{"formula": "LuCoAl", "sg": "Pnma", "xc": "r2SCAN", "max. atomic moment [Bohr magnetons]": 0.78, "saturation magnetization [T]": 0.00, "absolute DOS spin polarization at EF [%]": 0.00, "energy advantage of parallel spin alignment over the best alternative arrangement [meV per magnetic atom]": -14}
{"formula": "Sc3B2C3", "sg": "Cmmm", "xc": "r2SCAN", "volume per atom [Å³ per atom]": 11.4}
{"formula": "(001) AlCo2Mn2 surface", "sg": "I4/mmm", "xc": "r2SCAN", "workfunction [eV]": 3.63}
{"formula": "Pd2Ba3", "sg": "R-3", "xc": "r2SCAN", "net magnetization [μ_B/atom]": 0.00}
{"formula": "α-dicobalt diphosphate", "xc": "r2SCAN+U", "max. atomic moment [Bohr magnetons]": 2.65, "saturation magnetization [T]": 0.00, "energy advantage of parallel spin alignment over the best alternative arrangement [meV per magnetic atom]": -3}
{"formula": "CuAg3S3", "sg": "P21/m", "xc": "r2SCAN", "mass density [g/cm^3]": 4.75, "energy relative to competing phases [meV/atom]": 153, "cohesive energy of the solid [eV atom⁻¹]": 3.07, "DOS(EF) [per eV per atom]": 0.54}
{"formula": "BiPd6Pa", "sg": "P4/mmm", "xc": "LDA", "net magnetization [μ_B/atom]": 0.00}
{"formula": "D022-Ga3Ti", "sg": "I4/mmm", "xc": "r2SCAN", "mass density [g/cm^3]": 6.91, "cohesive energy of the solid [eV atom⁻¹]": 3.70, "DOS(EF) [per eV per atom]": 0.328}